Relaxed structures from a DFT study of interstitial C near the interface of SiO2 on 4H-SiC(11-20)

They can include metastable forms and reference structures, such as a clean host or a free molecule. Learned potentials proposed many of the starting structures, and made any amorphous part.

A periodic cell (C161H8O114Si212, charge +2), relaxed in HSE06:
495
Lattice="10.6618 10.0772 0 -10.6618 10.0772 0 0.455 0.5969 26.1351" pbc="T T T"
C 8.092 12.23 0.546
C 4.576 7.096 0.646
Si -7.846 10.236 0.641
Si 2.784 10.248 0.639
C -2.54 12.079 0.589
C -7.859 12.158 0.596
C 2.814 12.168 0.589
C -4.419 14.611 0.584
Si 4.483 5.206 0.723
C -6.126 7.076 0.671
Si -4.337 7.607 0.672
Si 6.344 7.74 0.7
C -4.267 9.507 0.652
C 6.398 9.609 0.652
Si 8.11 10.346 0.746
C 0.925 14.63 0.738
Si 4.557 15.27 0.734
Si -0.731 15.49 0.651
C -0.609 17.357 0.732
Si 0.994 2.638 0.779
C 0.919 4.529 0.789
C -4.341 4.611 0.838
Si -0.753 5.343 0.809
C -0.602 7.202 0.767
C -9.565 9.543 0.776
C 1.068 9.513 0.759
Si -2.545 10.179 0.802
Si 1.02 12.724 0.764
Si 6.315 12.824 0.792
Si 1.174 7.67 0.914
Si -4.2 12.806 0.872
Si 1.184 17.774 0.904
C -1.649 14.7 2.122
Si 0.125 0.186 2.244
Si -1.655 2.745 2.16
C 3.668 4.556 2.247
C -3.395 7.114 2.228
C 7.265 7.115 2.189
C -6.988 9.619 2.211
C 3.667 9.63 2.201
C 9.009 9.677 2.236
Si -5.215 10.189 2.184
Si 0.134 10.237 2.242
Si 5.432 10.269 2.187
C -5.216 12.093 2.175
Si -6.994 12.754 2.176
Si -1.61 12.792 2.163
Si 3.683 12.76 2.197
C 3.665 14.639 2.244
Si -3.417 15.313 2.163
Si -1.616 17.872 2.229
C 0.105 2.065 2.273
C -1.646 4.628 2.29
Si -3.423 5.23 2.327
Si 1.89 5.164 2.3
Si -6.946 7.711 2.262
Si -1.606 7.743 2.264
Si 3.723 7.729 2.259
C -1.627 9.623 2.281
C 0.128 12.129 2.258
C 5.445 12.143 2.278
Si 1.895 15.25 2.277
C 1.994 7.033 2.383
C 1.977 17.117 2.375
C -4.303 9.618 3.737
C 6.353 9.621 3.72
C -7.868 12.139 3.731
C 2.786 12.141 3.743
C -2.526 12.164 3.709
C 8.122 12.173 3.729
C -4.312 14.651 3.698
Si -0.766 15.299 3.741
Si 1.006 2.683 3.802
C -4.323 4.582 3.824
C 1.012 4.562 3.826
Si -0.756 5.21 3.827
Si 4.571 5.207 3.77
C -6.052 7.103 3.779
C -0.738 7.106 3.802
C 4.614 7.103 3.77
Si -4.283 7.728 3.777
Si 1.04 7.718 3.839
Si 6.375 7.736 3.76
C -9.639 9.614 3.77
C 1.031 9.608 3.774
Si -7.866 10.245 3.76
Si 2.798 10.249 3.761
Si -2.53 10.26 3.784
Si 8.121 10.283 3.77
Si -4.299 12.765 3.759
Si 1.012 12.761 3.799
Si 6.341 12.773 3.8
C 0.996 14.642 3.792
Si 4.567 15.281 3.788
C -0.756 17.196 3.76
Si 1.03 17.802 3.826
Si 0.129 0.17 5.316
C 0.125 2.059 5.326
Si -1.65 2.695 5.302
C -1.648 4.58 5.34
C 3.694 4.576 5.304
Si -3.423 5.21 5.347
Si 1.915 5.205 5.344
C -3.406 7.106 5.313
C 7.25 7.103 5.288
Si -6.966 7.724 5.312
Si -1.635 7.731 5.33
Si 3.7 7.727 5.314
C -6.976 9.615 5.292
C -1.646 9.624 5.311
C 3.689 9.615 5.293
C 9.01 9.625 5.296
Si -5.201 10.242 5.289
Si 0.134 10.244 5.318
Si 5.462 10.246 5.291
C -5.2 12.141 5.274
C 0.124 12.136 5.319
C 5.457 12.139 5.32
Si -6.981 12.765 5.286
Si -1.644 12.772 5.29
Si 3.68 12.763 5.298
C -1.651 14.659 5.271
C 3.675 14.653 5.313
Si -3.422 15.288 5.278
Si 1.901 15.283 5.328
C 1.916 17.178 5.34
Si -1.642 17.812 5.307
C 1.927 7.099 5.353
Si 4.58 5.207 6.846
C -6.078 7.101 6.837
C 4.587 7.1 6.837
Si -4.304 7.728 6.847
Si 6.359 7.726 6.837
C -9.643 9.616 6.847
C -4.312 9.619 6.827
C 6.351 9.614 6.827
Si -7.866 10.246 6.839
Si -2.535 10.25 6.847
Si 2.798 10.245 6.842
Si 8.125 10.249 6.843
C -7.865 12.14 6.822
C -2.537 12.145 6.822
C 2.791 12.138 6.83
C 8.123 12.142 6.837
Si -4.311 12.767 6.834
C -4.307 14.654 6.817
Si -0.757 15.288 6.831
C -0.752 17.183 6.835
Si 1.017 2.687 6.865
C -4.314 4.576 6.867
C 1.026 4.574 6.87
Si -0.75 5.209 6.869
C -0.744 7.105 6.858
Si 1.031 7.726 6.877
C 1.022 9.615 6.851
Si 1.015 12.763 6.862
Si 6.346 12.764 6.861
C 1.014 14.651 6.854
Si 4.573 15.283 6.854
Si 1.026 17.805 6.866
C 0.127 2.065 8.401
Si -1.649 2.689 8.386
C -1.641 4.577 8.392
C 3.694 4.574 8.38
Si -3.417 5.208 8.398
Si 1.918 5.207 8.406
C -3.411 7.104 8.376
C 1.923 7.102 8.4
C 7.25 7.101 8.366
Si -6.968 7.724 8.374
Si -1.636 7.728 8.392
Si 3.697 7.723 8.377
C -6.978 9.613 8.371
C -1.648 9.618 8.378
C 3.686 9.611 8.374
C 9.014 9.616 8.373
Si -5.203 10.246 8.373
Si 0.129 10.248 8.393
Si 5.46 10.244 8.378
C -5.202 12.142 8.369
C 0.124 12.141 8.397
C 5.457 12.138 8.391
Si -6.98 12.763 8.368
Si -1.65 12.767 8.375
Si 3.679 12.761 8.375
C 3.685 14.65 8.383
C -1.643 14.654 8.361
Si -3.416 15.285 8.37
Si 1.911 15.283 8.395
C 1.917 17.179 8.389
Si -1.638 17.805 8.378
Si 0.127 20.326 8.39
Si 1.014 2.688 9.949
C -4.303 4.574 9.93
C 1.032 4.575 9.941
Si -0.744 5.207 9.924
Si 4.586 5.202 9.921
C -6.07 7.096 9.892
C -0.737 7.102 9.919
C 4.593 7.095 9.897
Si -4.296 7.726 9.912
Si 1.034 7.728 9.935
Si 6.366 7.725 9.909
C -9.649 9.62 9.924
C -4.316 9.617 9.908
C 1.014 9.619 9.928
C 6.347 9.614 9.913
Si -7.872 10.242 9.913
Si -2.539 10.246 9.915
Si 2.792 10.24 9.918
Si 8.122 10.245 9.914
C -7.873 12.134 9.893
C -2.543 12.141 9.909
C 2.786 12.132 9.897
C 8.119 12.14 9.919
Si -4.317 12.763 9.922
Si 1.012 12.764 9.945
Si 6.343 12.762 9.937
C -4.301 14.652 9.91
C 1.026 14.651 9.929
Si -0.747 15.285 9.903
Si 4.583 15.279 9.921
C -0.74 17.179 9.905
Si 1.031 17.805 9.925
C -3.38 7.102 11.436
C 7.28 7.102 11.435
Si -6.957 7.711 11.421
Si 3.706 7.709 11.43
C -6.984 9.601 11.445
C -1.654 9.619 11.446
C 9.007 9.619 11.444
Si -5.22 10.25 11.445
Si -6.993 12.756 11.427
Si -1.66 12.766 11.449
Si 3.668 12.753 11.43
C -1.629 14.653 11.434
Si -3.405 15.282 11.448
C 1.93 17.178 11.449
Si -1.611 17.81 11.448
C 0.112 2.078 11.506
Si -1.659 2.689 11.458
C -1.626 4.576 11.452
C 3.699 4.56 11.457
Si -3.404 5.204 11.462
Si 1.932 5.208 11.478
C 1.932 7.101 11.461
Si -1.61 7.732 11.458
C 3.679 9.599 11.453
Si 5.442 10.248 11.454
Si 0.121 10.255 11.471
C -5.217 12.142 11.463
C 5.444 12.14 11.476
C 0.11 12.155 11.502
C 3.695 14.635 11.451
Si 1.93 15.284 11.466
Si 0.12 20.333 11.468
C -6.011 7.032 12.888
C 4.651 7.032 12.901
Si -4.277 7.737 12.947
C -7.926 12.11 12.904
C 2.734 12.106 12.906
Si -0.709 15.306 12.949
C -4.283 4.566 13.012
C 1.085 4.619 13.049
Si -0.71 5.228 12.968
Si 4.6 5.155 13.005
C -0.706 7.11 13
Si 1.075 7.74 13.014
Si 6.384 7.736 12.951
C -4.357 9.627 12.975
C 1.001 9.617 13.004
C 6.305 9.626 12.986
Si -7.896 10.23 12.98
Si -2.578 10.223 12.977
Si 2.768 10.227 12.989
Si 8.084 10.223 12.977
C -2.579 12.121 12.976
C 8.084 12.12 12.986
Si -4.332 12.76 13.022
Si 6.33 12.759 13.034
C -4.282 14.644 13.004
C 1.081 14.696 13.035
Si 4.598 15.232 12.994
C -0.706 17.188 12.987
Si 1.075 17.819 13.001
C 1 19.694 12.999
Si 1.018 2.721 13.058
Si 1.017 12.798 13.055
Si -1.684 2.726 14.432
Si -6.802 7.681 14.385
Si 3.862 7.677 14.403
Si -7.09 12.668 14.428
Si 3.57 12.667 14.427
Si -1.686 12.807 14.42
C -1.627 4.605 14.473
Si -3.377 5.3 14.49
C -3.401 7.16 14.496
C 2.078 7.205 14.541
C 7.265 7.156 14.5
Si -1.641 7.697 14.523
C -6.947 9.523 14.475
C 3.719 9.519 14.491
C -1.676 9.555 14.458
C 8.989 9.553 14.454
Si 0.032 10.217 14.501
Si 10.698 10.214 14.499
C -1.621 14.686 14.456
Si -3.371 15.374 14.479
C 2.077 17.283 14.522
Si -1.637 17.776 14.511
C 0.061 2.033 14.584
C 3.73 4.493 14.6
Si 1.993 5.324 14.601
Si -5.217 10.219 14.563
Si 5.451 10.214 14.583
C -5.303 12.115 14.551
C 0.057 12.114 14.582
C 5.359 12.113 14.564
C 3.724 14.571 14.573
Si 1.994 15.402 14.582
H -2.17 9.934 15.36
H 8.495 9.929 15.357
H -7.781 12.149 15.625
H 2.873 12.16 15.625
O -5.906 7.268 15.722
O 4.764 7.257 15.741
O -4.234 5.01 15.85
O 0.96 5.056 15.826
O -0.966 6.914 15.847
O -7.605 9.481 15.781
O -4.464 9.468 15.819
O 3.061 9.477 15.798
O 6.206 9.45 15.839
O -5.173 12.756 15.849
O -4.217 15.078 15.845
O 0.963 15.134 15.81
O -0.958 16.999 15.835
Si -0.648 5.306 15.91
O 0.56 9.47 15.852
O -2.217 12.425 15.941
O 5.471 12.772 15.857
Si -0.641 15.392 15.888
Si 1.787 18.488 15.947
O 0.559 19.537 15.852
O 0.337 2.426 15.973
Si -4.373 7.825 15.964
Si 6.3 7.806 15.979
Si 1.782 8.416 15.963
O 8.457 12.406 15.954
O 0.325 12.513 15.972
Si -5.652 14.339 15.99
Si 4.986 14.36 15.97
Si -0.973 2.793 16.927
Si -0.989 12.896 16.914
O -1.054 4.408 17.213
O -1.064 14.512 17.195
O -3.748 7.507 17.434
O 1.652 7.659 17.377
O 4.347 14.685 17.405
O 1.671 17.708 17.351
O 4.449 4.557 17.468
O 6.93 7.466 17.463
O -0.979 2.034 18.324
O -1.016 12.17 18.324
Si -3.518 8.121 18.924
Si 7.174 8.126 18.929
Si 1.755 17.861 18.946
Si 1.686 7.862 18.972
O -2.079 8.871 19.001
O 8.613 8.876 18.954
Si -6.064 14.387 19.041
Si 4.541 14.356 18.96
O -7.353 8.091 19.233
O 5.854 9.015 19.171
O -4.808 9.073 19.18
O 3.262 8.1 19.275
O 3.841 12.966 19.3
O 6.11 14.269 19.302
O 0.589 8.988 19.373
O -6.4 12.87 19.412
O 0.624 18.94 19.399
O 3.804 10.5 19.613
O -4.547 14.649 19.556
O -6.937 10.457 19.784
O 1.452 16.531 19.828
Si -1.325 2.088 19.892
O 3.616 5.276 19.851
O 1.354 6.56 19.886
Si -6.244 9.036 19.907
Si 4.402 9.058 19.866
Si -1.37 12.254 19.887
O 3.84 15.463 19.886
Si -0.872 9.263 20.02
Si -0.831 19.273 19.983
O -3.492 7.06 20.14
O -2.902 12.681 20.147
O 7.786 12.465 20.167
O 1.847 2.152 20.269
O 7.295 7.2 20.291
Si 3.266 11.836 20.257
O 1.662 11.977 20.299
Si -7.246 11.89 20.351
O 9.728 10.716 20.471
O -1.075 10.796 20.461
Si 6.871 13.71 20.611
O -0.469 3.189 20.689
O -0.482 13.335 20.694
Si -3.758 13.886 20.746
Si 2.412 5.747 20.804
Si 2.532 15.77 20.775
Si 1.001 3.041 21.314
O -2.941 4.819 21.272
Si 0.987 13.061 21.286
O 1.823 14.438 21.337
O -0.953 8.492 21.429
O -6.04 8.614 21.45
O 4.607 8.691 21.429
O -1.05 18.441 21.381
O 1.652 4.505 21.483
O -2.853 15.028 21.492
Si -3.471 6.307 21.569
O 5.804 13.28 21.723
Si -3.455 16.49 21.669
O 3.684 11.874 21.817
O -6.868 11.976 21.922
O -4.761 13.429 21.902
O 3.08 6.614 22.011
O 3.051 16.65 22.038
O -4.961 6.343 22.212
O 5.742 6.486 22.302
Si -6.223 7.335 22.412
Si 4.405 7.436 22.408
O -2.466 6.9 22.688
Si 4.972 12.298 22.668
O 0.983 2.312 22.773
Si -1.678 8.293 22.843
Si -5.578 12.369 22.786
O 0.936 12.448 22.793
Si -1.612 18.6 22.851
O 5.861 11.013 23.03
O 7.948 9.621 23.142
O -4.667 11.088 23.065
O -2.45 17.076 23.053
O -2.788 9.398 23.241
O -6.254 7.875 23.933
O 4.39 7.937 23.929
O -0.528 8.254 23.988
Si -3.415 10.67 23.987
Si 7.15 10.797 23.965
O -2.309 11.862 23.951
O 8.058 12.13 23.955
O 4.522 13.017 24.029
O -0.476 18.508 23.975
O -0.639 3.777 24.058
Si 0.831 3.125 24.16
O -6.017 13.04 24.187
Si 0.84 13.242 24.182
O -0.677 13.863 24.169
O 2.216 3.981 24.318
O 2.206 14.114 24.356
O -3.087 4.569 24.462
O -3.338 13.992 24.721
H -4.645 15.49 24.673
Si -2.029 3.328 24.777
Si -2.499 16.589 24.767
Si -1.936 13.12 24.87
Si 3.631 13.758 25.13
Si 3.585 3.677 25.158
C -3.699 15.277 25.167
Si -6.704 8.349 25.392
Si 3.947 8.383 25.402
Si -0.355 8.932 25.434
O 6.466 10.515 25.425
O -1.132 16.006 25.36
Si -2.907 5.794 25.532
O -3.23 7.411 25.477
O 7.612 7.844 25.465
O -6.769 9.99 25.505
O 3.862 10.012 25.499
O 9.166 10.207 25.547
O -4.148 10.632 25.48
O 4.304 15.181 25.547
Si -0.331 19.173 25.455
O 0.737 2.47 25.642
O 4.148 5.153 25.572
O 0.94 9.95 25.56
O -1.549 10.012 25.606
O 0.752 12.528 25.639
O 1.005 20.102 25.558
O -1.299 5.645 25.709
O 2.475 7.755 25.728
O 2.457 17.849 25.708
H 5.999 12.981 25.761
H 1.888 5.53 26.05
H 1.959 15.603 26.028

A periodic cell (C161H8O114Si212, charge +1, net moment 1 μB), relaxed in HSE06:
495
Lattice="10.6618 10.0772 0 -10.6618 10.0772 0 0.455 0.5969 26.1351" pbc="T T T"
C 8.106 12.207 0.55
C -4.257 9.514 0.636
Si -7.868 10.216 0.629
Si 2.8 10.227 0.635
C -7.849 12.14 0.59
C -2.493 12.104 0.588
C 2.833 12.151 0.595
Si 4.564 5.197 0.734
C -6.119 7.07 0.664
C 4.559 7.088 0.672
Si -4.329 7.609 0.668
C 6.403 9.588 0.657
Si 8.119 10.311 0.742
Si 4.571 15.262 0.738
C -0.632 17.284 0.733
Si 1.013 2.628 0.776
C 0.939 4.521 0.795
C -4.327 4.599 0.843
Si -0.737 5.336 0.813
C -0.59 7.194 0.772
Si 6.324 7.722 0.754
C -9.592 9.504 0.756
C 1.08 9.501 0.762
Si -2.534 10.198 0.793
Si 1.034 12.702 0.77
Si 6.33 12.809 0.794
Si -4.157 12.896 0.796
C 0.914 14.599 0.767
C -4.293 14.731 0.822
Si -0.767 15.414 0.757
Si 1.189 7.658 0.914
Si 1.162 17.736 0.89
C -5.181 12.13 2.133
Si 0.127 0.169 2.234
Si -1.643 2.731 2.158
C 3.692 4.553 2.245
C -3.389 7.11 2.226
C -6.987 9.618 2.199
C 3.673 9.62 2.209
C 9.016 9.661 2.244
Si -5.211 10.217 2.154
Si 0.141 10.229 2.245
Si 5.439 10.258 2.192
Si 3.695 12.749 2.2
Si -6.97 12.75 2.163
Si -1.601 12.787 2.195
C 3.673 14.63 2.248
Si -1.61 17.854 2.245
C 0.118 2.052 2.269
C -1.633 4.618 2.292
Si -3.411 5.224 2.328
Si 1.913 5.158 2.302
C 7.271 7.126 2.26
Si -6.947 7.708 2.253
Si -1.601 7.744 2.261
Si 3.72 7.717 2.27
C -1.625 9.625 2.28
C 0.142 12.118 2.271
C 5.456 12.133 2.283
C -1.635 14.686 2.262
Si 1.9 15.237 2.288
C 1.994 7.026 2.394
Si -3.396 15.324 2.351
C 1.976 17.107 2.372
C -4.307 9.625 3.723
C 6.355 9.625 3.738
C -7.852 12.136 3.726
C -2.523 12.156 3.73
C 8.132 12.166 3.732
Si 1.019 2.676 3.796
C -4.314 4.577 3.826
C 1.024 4.556 3.827
Si -0.745 5.205 3.826
Si 4.578 5.204 3.793
C -6.05 7.1 3.775
C -0.737 7.102 3.804
C 4.618 7.101 3.787
Si -4.283 7.732 3.768
Si 1.042 7.713 3.843
Si 6.379 7.744 3.799
C -9.631 9.609 3.767
C 1.035 9.602 3.781
Si -7.859 10.242 3.751
Si 2.803 10.243 3.765
Si -2.53 10.258 3.784
Si 8.128 10.275 3.774
C 2.798 12.134 3.751
Si -4.296 12.766 3.759
Si 1.024 12.753 3.809
Si 6.351 12.767 3.802
C -4.311 14.649 3.816
C 1.016 14.634 3.819
Si -0.744 15.291 3.808
Si 4.574 15.277 3.789
C -0.744 17.191 3.785
Si 1.039 17.796 3.828
Si 0.136 0.167 5.313
C 0.134 2.057 5.324
Si -1.642 2.692 5.301
C -1.642 4.578 5.341
C 3.692 4.573 5.319
Si -3.418 5.21 5.346
Si 1.917 5.201 5.349
C -3.406 7.108 5.311
C 7.258 7.104 5.324
Si -6.961 7.723 5.311
Si -1.634 7.729 5.33
Si 3.702 7.724 5.322
C -6.972 9.613 5.29
C -1.645 9.621 5.314
C 3.692 9.613 5.301
C 9.016 9.624 5.305
Si -5.199 10.241 5.283
Si 0.136 10.241 5.321
Si 5.465 10.249 5.3
C -5.196 12.136 5.279
C 0.129 12.133 5.329
C 5.464 12.14 5.326
Si -6.976 12.761 5.286
Si -1.64 12.77 5.306
Si 3.688 12.761 5.303
C -1.642 14.657 5.327
C 3.687 14.651 5.321
Si -3.416 15.286 5.348
Si 1.915 15.28 5.342
C 1.925 17.175 5.348
Si -1.634 17.812 5.324
C 1.928 7.095 5.36
C -6.074 7.101 6.84
C 4.59 7.1 6.847
Si -4.301 7.729 6.845
C -9.639 9.615 6.849
C -4.31 9.619 6.827
C 6.354 9.616 6.837
Si -7.862 10.244 6.837
Si -2.534 10.248 6.849
Si 2.8 10.245 6.845
Si 8.13 10.25 6.847
C -7.862 12.139 6.824
C -2.536 12.143 6.836
C 2.795 12.139 6.836
C 8.129 12.143 6.839
Si -4.31 12.764 6.843
Si 1.021 2.685 6.864
C -4.307 4.577 6.87
C 1.026 4.573 6.875
Si -0.748 5.208 6.87
Si 4.581 5.206 6.859
C -0.743 7.104 6.86
Si 1.032 7.726 6.879
Si 6.362 7.729 6.856
C 1.023 9.614 6.856
Si 1.02 12.763 6.869
Si 6.352 12.765 6.863
C -4.307 14.651 6.864
C 1.024 14.651 6.87
Si -0.748 15.288 6.863
Si 4.581 15.283 6.858
C -0.743 17.183 6.853
Si 1.032 17.804 6.871
C 0.129 2.065 8.402
Si -1.646 2.69 8.387
C -1.639 4.578 8.394
C 3.692 4.574 8.388
Si -3.413 5.21 8.4
Si 1.918 5.207 8.408
C -3.409 7.105 8.377
C 1.923 7.102 8.403
C 7.254 7.102 8.382
Si -6.965 7.724 8.375
Si -1.635 7.729 8.392
Si 3.697 7.725 8.381
C -6.976 9.613 8.372
C -1.647 9.619 8.382
C 3.687 9.613 8.378
C 9.017 9.618 8.379
Si -5.202 10.245 8.373
Si 0.129 10.249 8.395
Si 5.462 10.247 8.381
C -5.203 12.14 8.377
C 0.126 12.142 8.405
C 5.459 12.141 8.394
Si -6.98 12.762 8.37
Si -1.648 12.768 8.386
Si 3.682 12.763 8.378
C -1.64 14.655 8.387
C 3.691 14.651 8.388
Si -3.414 15.285 8.398
Si 1.917 15.284 8.404
C 1.923 17.18 8.396
Si -1.634 17.807 8.389
Si 0.13 20.326 8.39
Si 1.015 2.689 9.948
C -4.301 4.577 9.932
C 1.031 4.577 9.942
Si -0.743 5.21 9.924
Si 4.586 5.204 9.926
C -6.068 7.098 9.895
C -0.736 7.104 9.919
C 4.595 7.097 9.9
Si -4.294 7.728 9.912
Si 1.034 7.73 9.935
Si 6.368 7.728 9.916
C -9.647 9.621 9.926
C -4.316 9.619 9.91
C 1.014 9.622 9.931
C 6.348 9.618 9.915
Si -7.87 10.243 9.913
Si -2.54 10.248 9.917
Si 2.791 10.243 9.918
Si 8.123 10.248 9.917
C -7.873 12.135 9.895
C -2.543 12.143 9.918
C 2.786 12.135 9.9
C 8.12 12.142 9.92
Si -4.318 12.765 9.929
Si 6.345 12.765 9.938
C -4.301 14.653 9.93
C 1.029 14.654 9.939
Si -0.744 15.287 9.92
Si 4.586 15.282 9.925
C -0.736 17.181 9.916
Si 1.034 17.807 9.929
Si 1.013 12.767 9.951
C -3.379 7.106 11.436
C 7.283 7.105 11.438
Si -6.956 7.713 11.423
Si 3.705 7.714 11.428
C -6.983 9.604 11.447
C -1.655 9.623 11.448
C 9.008 9.623 11.447
Si -5.22 10.252 11.447
Si -6.994 12.758 11.427
Si 3.667 12.758 11.431
C -1.628 14.657 11.448
C 0.111 2.081 11.504
Si -1.659 2.692 11.458
C -1.627 4.58 11.451
C 3.697 4.563 11.457
Si -3.403 5.209 11.462
Si 1.931 5.211 11.476
C 1.932 7.105 11.459
Si -1.61 7.737 11.456
C 3.678 9.604 11.451
Si 0.119 10.26 11.472
Si 5.442 10.253 11.451
C -5.218 12.144 11.468
C 5.443 12.145 11.476
C 0.109 12.159 11.508
Si -1.661 12.769 11.457
C 3.696 14.64 11.455
Si -3.405 15.285 11.461
Si 1.93 15.288 11.473
C 1.932 17.181 11.453
Si -1.61 17.813 11.454
Si 0.121 20.336 11.469
C -6.009 7.037 12.889
C 4.652 7.037 12.895
Si -4.277 7.741 12.946
Si 6.385 7.741 12.947
C -7.928 12.112 12.902
C 2.731 12.113 12.906
C -4.283 4.572 13.012
C 1.082 4.623 13.045
Si -0.71 5.233 12.964
Si 4.598 5.159 13.002
C -0.705 7.116 12.996
Si 1.075 7.747 13.01
C -4.358 9.631 12.976
C 0.998 9.623 13.004
C 6.304 9.632 12.98
Si -7.897 10.233 12.98
Si -2.58 10.229 12.979
Si 2.764 10.235 12.985
Si 8.084 10.229 12.979
C -2.58 12.126 12.984
C 8.083 12.126 12.986
Si -4.333 12.764 13.026
Si 6.329 12.766 13.031
C -4.284 14.648 13.012
C 1.08 14.7 13.041
Si 4.599 15.237 12.997
Si -0.712 15.31 12.961
C -0.705 17.192 12.992
Si 1.075 17.822 13.003
C 0.999 19.698 12.999
Si 1.017 2.725 13.055
Si 1.014 12.803 13.061
Si -1.684 2.734 14.43
Si -6.801 7.685 14.386
Si 3.861 7.687 14.392
Si -7.094 12.673 14.424
Si 3.567 12.676 14.426
Si -1.689 12.813 14.431
C -1.625 4.614 14.468
Si -3.376 5.305 14.488
C -3.4 7.165 14.492
C 2.078 7.212 14.53
C 7.263 7.164 14.491
Si -1.641 7.705 14.517
C -6.948 9.526 14.475
C 3.713 9.529 14.48
C -1.677 9.561 14.457
C 8.988 9.559 14.456
Si 0.031 10.222 14.503
Si 10.697 10.22 14.5
C -1.628 14.692 14.466
Si -3.379 15.382 14.49
C 2.078 17.286 14.519
Si -1.639 17.781 14.515
C 0.061 2.041 14.581
C 3.724 4.498 14.584
Si 1.993 5.331 14.592
Si -5.218 10.223 14.565
Si 5.443 10.228 14.567
C -5.306 12.119 14.551
C 0.054 12.12 14.592
C 5.355 12.124 14.556
C 3.724 14.579 14.575
Si 1.993 15.407 14.587
H -2.171 9.937 15.36
H 8.496 9.935 15.36
H -7.786 12.159 15.621
H 2.872 12.168 15.624
O -5.902 7.272 15.721
O 4.762 7.276 15.727
O -4.233 5.014 15.847
O 0.961 5.068 15.818
O -0.963 6.928 15.84
O -7.605 9.481 15.781
O -4.463 9.471 15.819
O 3.057 9.486 15.786
O 6.201 9.476 15.818
O -5.183 12.767 15.846
O 0.96 15.137 15.811
O -0.959 17.003 15.836
O 0.561 19.542 15.849
Si -0.645 5.322 15.901
O 0.559 9.471 15.851
O 5.471 12.775 15.851
O -4.236 15.09 15.851
Si -0.644 15.396 15.898
Si 1.785 18.487 15.945
O 0.337 2.445 15.965
Si -4.368 7.827 15.962
Si 6.297 7.833 15.957
Si 1.783 8.419 15.954
O -2.219 12.428 15.951
O 8.458 12.423 15.952
O 0.32 12.513 15.984
Si -5.671 14.35 15.981
Si 4.987 14.363 15.973
Si -0.971 2.819 16.922
Si -0.994 12.896 16.932
O -1.058 4.434 17.203
O -1.063 14.514 17.203
O 1.669 17.687 17.332
O 4.363 4.564 17.427
O -3.73 7.5 17.422
O 6.949 7.513 17.41
O 1.657 7.643 17.354
O 4.349 14.685 17.407
O -0.96 2.084 18.322
O -1.03 12.174 18.342
Si -3.505 8.11 18.917
Si 7.178 8.115 18.904
Si 1.728 17.863 18.931
Si 1.701 7.825 18.953
O -2.071 8.868 18.994
O 8.602 8.899 18.98
Si -6.125 14.36 18.996
Si 4.533 14.364 18.968
O -7.362 8.034 19.216
O 3.271 8.078 19.25
O -4.81 9.038 19.165
O 5.855 9.002 19.191
O 3.897 12.944 19.297
O 6.099 14.336 19.33
O 0.626 18.983 19.328
O 0.6 8.944 19.36
O -6.628 12.889 19.357
O -4.568 14.443 19.401
O -6.956 10.426 19.592
O 3.775 10.482 19.571
O 1.366 6.503 19.834
O 1.405 16.545 19.824
Si -1.329 2.124 19.887
O 3.694 5.334 19.854
Si -6.266 9.017 19.853
Si 4.393 9.049 19.864
Si -1.375 12.218 19.913
O 3.781 15.448 19.873
Si -0.852 9.23 20.015
Si -0.816 19.303 19.984
O 7.27 7.03 20.088
O -3.46 7.053 20.133
O 7.777 12.506 20.127
Si 3.286 11.823 20.245
O -2.918 12.57 20.191
O 1.734 2.011 20.278
Si -7.349 11.797 20.263
O 1.687 12.011 20.277
O 9.727 10.758 20.437
O -1.023 10.761 20.461
Si 6.862 13.729 20.618
O -0.486 3.22 20.715
O -0.493 13.297 20.726
Si -3.83 13.794 20.681
Si 2.439 5.733 20.778
Si 2.486 15.785 20.77
Si 0.99 3.007 21.307
O -2.95 4.825 21.302
Si 0.992 13.056 21.29
O 1.736 4.431 21.406
O -0.94 8.447 21.418
O -6.09 8.657 21.419
O 4.519 8.734 21.444
O 1.785 14.458 21.351
O -2.983 14.945 21.42
O -0.903 18.531 21.393
Si -3.474 6.317 21.571
Si -3.494 16.469 21.563
O 5.809 13.27 21.729
O -6.918 11.736 21.826
O 3.715 11.84 21.802
O -4.922 13.32 21.766
O 3.004 6.638 22.003
O 3.032 16.672 22.017
O 5.633 6.451 22.073
O -4.979 6.387 22.175
Si -6.249 7.368 22.382
Si 4.377 7.42 22.369
O -2.476 6.9 22.702
Si -5.672 12.235 22.685
Si 4.996 12.265 22.668
O -2.566 17.159 22.687
O 1.012 2.335 22.791
Si -1.661 8.279 22.839
O 1.006 12.416 22.788
Si -1.663 18.485 22.802
O 5.893 10.992 23.033
O -4.631 11.076 23.037
O 8.013 9.629 23.149
O -2.756 9.4 23.221
H -4.084 13.519 23.777
O -6.266 7.886 23.912
O 4.399 7.878 23.919
O -0.515 8.242 23.99
Si -3.385 10.665 23.976
Si 7.192 10.755 23.962
O -2.258 11.837 23.978
O 8.068 12.117 23.974
O 4.541 12.983 24.032
O -0.546 18.372 23.977
O -0.627 3.782 24.076
O -6.157 12.909 24.073
O -0.599 13.858 24.131
Si 0.851 3.147 24.172
Si 0.897 13.222 24.171
O -3.609 15.359 24.294
O 2.221 4.033 24.359
C -3.425 14.068 24.419
O 2.248 14.108 24.361
O -3.074 4.56 24.472
Si -2.017 3.313 24.782
Si -1.86 13.137 24.863
Si 3.616 3.644 25.137
Si 3.664 13.738 25.134
Si -6.71 8.333 25.384
Si 3.963 8.352 25.387
Si -0.344 8.921 25.436
O 6.479 10.484 25.426
Si -0.378 19.067 25.416
Si -2.895 5.786 25.537
O -3.222 7.402 25.479
O -6.782 9.973 25.497
O 3.869 9.985 25.497
O -4.143 10.602 25.452
O 0.957 20.026 25.549
O 0.764 2.453 25.637
O 4.357 5.039 25.56
O 7.521 7.641 25.56
O 0.953 9.936 25.562
O -1.537 9.996 25.615
O 9.14 10.128 25.56
O 0.789 12.509 25.631
O 4.332 15.163 25.551
Si -2.915 16.127 25.58
O -1.287 5.645 25.716
O 2.485 7.733 25.729
O -1.366 15.706 25.653
O 2.463 17.812 25.71
H 6.012 12.966 25.765
H 1.907 15.591 26.038
H 1.909 5.522 26.055
